Simulation summary

BaAgBSe3 (space group C2/m) by r²SCAN → r²SCAN bandgap excluding SOC 1.33 eV
La2NiPdP2 (space group P-6m2, no. 187) by r²SCAN → nearest-neighbour bond length d(Ni–P) 2.40 Å, nearest-neighbour bond length d(Pd–P) 2.40 Å, nearest-neighbour bond length d(La–Ni) 3.11 Å
K2LiAsO4 (space group C2/m) by HSE06 → calculated band gap 5.93 eV
Yb2MgReO6 (space group P21/c) by r²SCAN → maximum ρλ over the transport axes 218 ×10⁻¹⁶ Ω m², transport spin polarization 100 %